Simulation summary

Measurements on FeAs (oP8, Pnma) find a = 6.03 Å (on the paper's own axes). Measurements on unstrained FeAs (Pnma) find a density of 7.83 g/cm³ (298 K). MnP-type iron monoarsenide in Pnma (+1.2% biaxial strain in the (010) plane) was studied in DFT (PBE), where its lattice constant a equals 5.533 Å, its lattice constant b equals 3.241 Å, its lattice constant c equals 6.117 Å, its density equals 7.917 g/cm³, its mean distance to the nearest neighbour equals 2.351 Å and its shortest distance from Fe to its first shell of neighbours equals 2.351 Å.
trigonal tantalum titanium silicide (TaTiSi) in P3<sub>2</sub>12 was studied in DFT (PBE), where its density of states within about 0.2 eV of the Fermi level equals 0.871 states/eV per atom.
tetragonal Mn<sub>2</sub>PtZn intermetallic in P4mm was studied in DFT (PBE) (remark: not the ground state), where its volume equals 14 Å³ per atom.
Within EAM (force field), cubic Mo<sub>6</sub>PtAl intermetallic in Pm-3 is found to have a shear modulus (Hill average) of 103.4 GPa, a Young's modulus (Hill average) of 269.9 GPa, an elastic constant C11 of 407.0 GPa, an elastic constant C12 of 143.3 GPa and an elastic constant C44 of 87.79 GPa.
rhombohedral Ga<sub>3</sub>Al<sub>2</sub>As<sub>4</sub>Sb in R3m was studied in DFT (PBE), where its lattice constant a equals 4.125 Å, its lattice constant c equals 50.60 Å, its density equals 4.573 g/cm³ and its mean distance to the nearest neighbour equals 2.502 Å.
rhombohedral bismuth iron oxide (+1% biaxial strain in the (0001) plane) was studied in DFT (PBE), where its calculated smallest direct gap equals 1.050 eV.
trigonal gallium aluminum phosphide (Ga<sub>5</sub>AlP<sub>6</sub>) in P3m1 (+4.5% shear strain between [0001] and [1-100]) was studied in DFT (PBEsol), where its electron effective mass equals 0.39 electron masses.
trigonal scandium copper gallium oxide (ScCu<sub>2</sub>GaO<sub>4</sub>) in P312 (+1.5% biaxial strain in the (0001) plane) was studied in DFT (PBEsol), where its electron effective mass equals 0.61 electron masses.